clean Cu(111) single-crystal surface, ordered monolayer of the carboxylic acid C9H18O2 (R-COOH → RCOO* + ½ H2, R = octyl)
functional: BEEF-vdW on rev-vdW-DF2 geometries
remark: not checked against measurements; a small difference, which magnifies errors
differential reaction energy per molecule from 3.64 to 4.55 molecules/nm² (negative = favorable): -1.1 eV
differential reaction energy per molecule from 4.55 to 5.21 molecules/nm² (negative = favorable): 0.1 eV

bare monoclinic HfO2(001), ordered monolayer of the phosphonic acid C11H25O4P (R-PO(OH)2 → RPO3H* + H*, R = 11-hydroxyundecyl, H* on a surface anion)
functional: r²SCAN+rVV10 on rev-vdW-DF2 geometries
remark: not checked against measurements; a small difference, which magnifies errors; at one density or more, includes a rearrangement of the surface; at one density or more, protons moved, so the layer isn't quite the equation's product
differential reaction energy per molecule from 2.53 to 3.79 molecules/nm² (negative = favorable): -4.1 eV

clean (110) facet of Mo, inhibitor layer of p-toluidine (bound by toluidine → C7H8N* + ½ H2), 1.54 nm² cell
functional: RPBE//r²SCAN+rVV10
remark: r2SCAN+rVV10 missed its lab check on layers' densities and losses
mean reaction energy of the molecules added between 0 and 0.7 per nm²: -1.18 eV
mean reaction energy of the molecules added between 0.7 and 1.3 per nm²: -0.73 eV
mean reaction energy of the molecules added between 1.3 and 2 per nm²: 0.28 eV
mean reaction energy of the molecules added between 2 and 2.6 per nm²: 1.95 eV

clean (0001) facet of Ru, inhibitor layer of (diethylamino)trimethylsilane (bound by SiMe3(NEt2) → SiC7H18N* + ½ H2), 1.57 nm² cell
functional: r²SCAN+rVV10
remark: this method missed its lab check on layers' densities and losses; a molecule has in effect broken
mean reaction energy of the molecules added between 0 and 0.6 per nm²: -1.92 eV
mean reaction energy of the molecules added between 0.6 and 1.3 per nm²: -0.76 eV

bare (0001) surface of α-Al2O3, ordered monolayer of the carboxylic acid C13H26O2 (R-COOH → RCOO* + H*, R = dodecyl, H* on a surface anion)
functional: r²SCAN+rVV10 on rev-vdW-DF2 geometries
remark: not checked against measurements; a small difference, which magnifies errors
differential reaction energy per molecule from 2.56 to 3.41 molecules/nm² (negative = favorable): -3.8 eV
differential reaction energy per molecule from 3.41 to 5.11 molecules/nm² (negative = favorable): -2.9 eV

clean (110) facet of W, inhibitor layer of N,N-dimethylaniline (bound by PhNMe2 → C8H10N* + ½ H2), 1.48 nm² cell
functional: RPBE//r²SCAN+rVV10
remark: r2SCAN+rVV10 missed its lab check on layers' densities and losses; its electronic state is in doubt
mean reaction energy of the molecules added between 2 and 2.7 per nm²: 2.77 eV

amorphous SiO2 with 4.1 OH/nm², inhibitor layer of butanoic acid (bound by nPrCOOH + OH* → C4H7O2* + H2O), 1.45 nm² cell
functional: ωB97M-V//r²SCAN+rVV10
remark: r2SCAN+rVV10 missed its lab check on layers' densities and losses; one patch of a glass that a learned potential made; the slab has a lower form
mean reaction energy of the molecules added between 0 and 0.7 per nm²: -0.34 eV
mean reaction energy of the molecules added between 0.7 and 1.4 per nm²: -0.14 eV
mean reaction energy of the molecules added between 1.4 and 2.1 per nm²: 0.13 eV
mean reaction energy of the molecules added between 2.1 and 2.8 per nm²: -0.19 eV
mean reaction energy of the molecules added between 2.8 and 3.4 per nm²: 0.07 eV
mean reaction energy of the molecules added between 3.4 and 4.1 per nm²: 0.36 eV

bare (100) face of TiN, inhibitor layer of 1,2,4-triazole (bound by triazole → C2H2N3* + ½ H2), 1.78 nm² cell
functional: RPBE//r²SCAN+rVV10
remark: r2SCAN+rVV10 missed its lab check on layers' densities and losses
mean reaction energy of the molecules added between 0 and 0.6 per nm²: -1.08 eV
mean reaction energy of the molecules added between 0.6 and 1.1 per nm²: -1.04 eV
mean reaction energy of the molecules added between 1.1 and 1.7 per nm²: -0.70 eV
mean reaction energy of the molecules added between 1.7 and 2.2 per nm²: -1.09 eV
mean reaction energy of the molecules added between 2.2 and 3.4 per nm²: -0.74 eV
mean reaction energy of the molecules added between 3.4 and 3.9 per nm²: -0.69 eV

bare Cu2O(111), ordered monolayer of the sulfonic acid C12H26O3S (R-SO3H → RSO3* + H*, R = dodecyl, H* on a surface anion)
functional: r²SCAN+rVV10 on rev-vdW-DF2 geometries
remark: not checked against measurements; a non-stoichiometric surface may be more stable; a small difference, which magnifies errors; at one density or more, not every molecule is bonded to the surface; at one density or more, protons moved, so the layer isn't quite the equation's product; at one density or more, includes a rearrangement of the surface
differential reaction energy per molecule from 3.23 to 4.84 molecules/nm² (negative = favorable): -1.8 eV

amorphous Si3N4 with 4.3 NH2 and 4.3 NH per nm², inhibitor layer of methanesulfonic acid (bound by MeSO3H + NH2* → CH3SO3* + NH3), 1.16 nm² cell
functional: rev-vdW-DF2//r²SCAN+rVV10
remark: r2SCAN+rVV10 missed its lab check on layers' densities and losses; one patch of a glass that a learned potential made; the slab has a lower form
mean reaction energy of the molecules added between 0 and 0.9 per nm²: -1.02 eV
mean reaction energy of the molecules added between 0.9 and 1.7 per nm²: -0.97 eV
mean reaction energy of the molecules added between 1.7 and 2.6 per nm²: -0.73 eV
mean reaction energy of the molecules added between 2.6 and 3.4 per nm²: -0.75 eV
mean reaction energy of the molecules added between 3.4 and 4.3 per nm²: 0.10 eV

clean anatase TiO2(101) surface, ordered monolayer of the phosphonic acid C8H19O3P (R-PO(OH)2 → RPO3H* + H*, R = octyl, H* on a surface anion)
functional: r²SCAN+rVV10 on rev-vdW-DF2 geometries
remark: not checked against measurements; a small difference, which magnifies errors
differential reaction energy per molecule from 2.58 to 3.45 molecules/nm² (negative = favorable): -2.6 eV